amorphous In-Zn-O with In:Zn = 1:5, Zn atom (bonded to 3 O; to 4 O without the defect; 3.05 Å from the defect) at interstitial H (charge -1; as a hydroxyl; nearest metals Zn at 2.4 Å, Zn at 2.4 Å, Zn at 2.4 Å, Zn at 2.6 Å and Zn at 2.7 Å) by LAK on r²SCAN geometries (remark: such values missed their lab check; a learned potential made the glass; metals trap two of the electrons, and in HSE06 such forms are almost never as stable as charge +1; includes a lasting rearrangement of the glass) -> ⁶⁷Zn NMR quadrupolar coupling parameter C_Q -17.7 MHz
initially bare TiN(100), with N replaced by O at 11.2 per nm², recoil ejection of Ti from the surface, single trajectory, Ti bonded to 5 O atoms of the slab and 0.88 Å lower than the highest atom, given 5.955 eV of kinetic energy along the outward normal, 0.71 nm² supercell, T = 0 K by r²SCAN molecular dynamics -> increase in potential energy at t = 10.56 fs 0.72 eV, increase in potential energy at t = 22.78 fs 1.52 eV, increase in potential energy at t = 36.54 fs 2.61 eV, increase in potential energy at t = 49.93 fs 3.38 eV, increase in potential energy at t = 69.58 fs 3.93 eV, increase in potential energy at t = 92.04 fs 4.59 eV
OH-terminated α-cristobalite SiO₂(101) bearing 4.9 single Si–OH groups per square nanometer, surface O atom (bonded to Si, and to In of the adsorbate; 0.3 Å below the adsorbate-free surface's top heavy atom) beside the adsorbed product of the step O-InMe2* → O-In(CH2)* + CH4 (earlier: InMe3 binds at O-H and loses Me as CH4), coverage = 0.61/nm2 by HSE06 ΔSCF on r²SCAN+rVV10 geometries (remark: its lab check passed, but had no case like this; the product may have lower forms) -> binding energy Eb of the oxygen 1s level with respect to the vacuum level of the surface without adsorbates (calibrated to one measured line) 536.54 eV, O 1s CLS relative to the substrate component -1.42 eV
reaction Al(CH3CH(CH2)CH3)(dmap)* → Al(dmap)* + CH3CH(CH2)CH3* on Al-terminated NiAl(100), dmap: 1-dimethylamino-2-propoxide by optB88-vdW//rev-vdW-DF2 (remark: this method puts whole depositions too far uphill) -> ΔrE for separately adsorbed species -0.21 eV
intermediate in the gas-phase oxidative addition of GeH₄ to RhCl(CO)₂ to give RhH(GeH₃)Cl(CO)₂, S = 0, new bonds formed and old bonds not yet broken by PBE0-D3(BJ)//ωB97X-D3(BJ) (remark: not checked against measurements) -> enthalpy minus the summed enthalpies of the isolated reactants, all at 298 K -73.1 kJ/mol
4H-SiC, O-on-C substitution next to a Ge-on-Si substitution, 4H polytype, charge +1, spin 1/2, on the hexagonal site of C and the quasi-cubic site of Si, about Cs symmetry, nucleus: Ge with 3 C at 1.93 Å, part of the defect and with the most spin by PBEsol on HSE06 geometries (remark: the isotropic part lacks core polarization) -> a_iso(⁷³Ge) -157 MHz, ⁷³Ge anisotropic hf coupling A_aniso (A∥ = A_iso + 2A_aniso) -22.9 MHz
Cl/Si(100)-(2×1) (two Cl per dimer, one on each atom), one impact of a neutral 25 eV He atom, θ = 0°, impact point 0.1 Å from the uppermost Si atom, impact parameter 0.75 Å to an Cl at +1.9 Å and 0.10 Å to an Si at 0 Å relative to the top, Ts = 0 K, depth positive below the highest host atom, negative above by r²SCAN molecular dynamics (remark: one trajectory, not a mean) -> increase in potential energy at t = 61.6 fs 8.16 eV, increase in potential energy at t = 103.4 fs 10.94 eV, increase in potential energy at t = 523.4 fs 7.97 eV
gaseous Ga(iPr), name: isopropylgallium by binary-encounter-Bethe (BEB) theory on G0W0 levels//ωB97X-D3(BJ) (remark: not checked against measurements) -> total electron ionization cross section at 50 eV 12.4 Å², total electron ionization cross section at 70 eV 12.9 Å², total electron ionization cross section at 100 eV 12.4 Å², total electron ionization cross section at 200 eV 9.79 Å², total electron ionization cross section at 500 eV 5.90 Å², total electron ionization cross section at 1000 eV 3.66 Å²
Al(N(CH3)2)3 adsorbed on Al/Sc-terminated Al3Sc(111) precovered with 2.5 (Cp) per nm², 2.03 nm² surface supercell by rev-vdW-DF2 (remark: the surface itself rearranges) -> q_ads (Bader) -0.62 e, change in surface work function after adsorption -0.15 eV, highest-frequency harmonic mode of the adsorbate 3057 cm^-1
hydroxyl-covered monoclinic HfO₂(-111) with OH densities of 2.3 nm⁻² (terminal) and 2.3 nm⁻² (bridging), Br atom (in Br3Si; bonded to Si, and to Hf of the surface; one of 2 alike) of reacted SiBr4 (split into Br3Si (on Hf and O) and Br (on Hf)), coverage = 0.76/nm2 by r²SCAN on r²SCAN+rVV10 geometries (remark: other products may be lower) -> Br Bader charge (ground state) -0.62 e, atoms-in-molecules (AIM) charge on Br with the core vacancy present and its charge counted 0.05 e, ΔN_Bader of the adsorbate (core-hole state minus ground state, overestimates charge transfer) 0.18, initial-state Br 3d5/2 CLS range over like atoms (max − min) 0.24 eV
gaseous PH2(NiPr2), name: (diisopropylamino)phosphine by ωB97M-V//ωB97X-D3(BJ) (remark: not checked against measurements) -> ionization energy without geometry relaxation 8.13 eV
Si–Si bond scission by OH⁻ in water for the silicon model cluster Si(OH)₃–SiH₂F, explicit solvation by 3 further H2O, 1 mol dm⁻³ etchant, by an associative mechanism by PBE0-D3(BJ)/SMD//B3LYP-D4 (remark: this method missed its lab check; the change with temperature is unreliable) -> per-bond log10 TST rate (rate in s⁻¹) for 1 M etchant at T = 80 °C 4.7
wurtzite AlN, Ca-on-Al substitution next to a C-on-N substitution, charge +1, spin 1/2, about Cs symmetry, nucleus: C with 3 Al at 1.97 to 1.98 Å and 1 Ca at 2.31 Å, part of the defect, 3.75 Å from the atom with the most spin by r²SCAN on HSE06 geometries (remark: this charge is never the stable one) -> Voronoi atomic spin population ρ -0.003 electrons
gaseous La(NHMe)3, name: tris(methylamido)lanthanum by G0W0@ωB97X-D3(BJ)//ωB97X-D3(BJ) (remark: not checked against measurements) -> vertical ionization energy from occupied level 1 (counted from the HOMO, degenerate levels as one) 7.6 eV, vertical ionization energy from occupied level 2 (counted from the HOMO, degenerate levels as one) 8.1 eV, vertical ionization energy from occupied level 3 (counted from the HOMO, degenerate levels as one) 10.1 eV, vertical ionization energy from occupied level 4 (counted from the HOMO, degenerate levels as one) 10.4 eV, vertical ionization energy from occupied level 5 (counted from the HOMO, degenerate levels as one) 13.3 eV, vertical ionization energy from occupied level 6 (counted from the HOMO, degenerate levels as one) 13.6 eV
Al(CH₃)₂Cl adsorbed on the mixed aluminum/rhodium-terminated (110) face of RhAl already covered with 3.0 CH₂CHCH₂ species per square nanometer, 1.01 nm² surface supercell by r²SCAN+rVV10//rev-vdW-DF2 (remark: the same calculation in rev-vdW-DF2 missed its lab check on clean surfaces) -> surface binding energy of the adsorbate, Eb (negative if bound) -1.72 eV, adsorption energy difference from the bare surface (positive if weaker) 0.14 eV
adsorbate-free amorphous Al₂O₃, one impact of a neutral 35 eV Ar atom, along the surface normal, aimed 0.1 Å off the outermost atom (O), line of flight 0.10 Å from O at the top and 1.49 Å from Al 0.5 Å down from the top, substrate at 0 K by PBEsol on r²SCAN geometries (remark: not checked against measurements; one trajectory, not a mean; a learned potential made the glass) -> post-impact energy of the relaxed slab and all species leaving it, kinetic energy excluded, with respect to the original slab and the isolated projectile 1.59 eV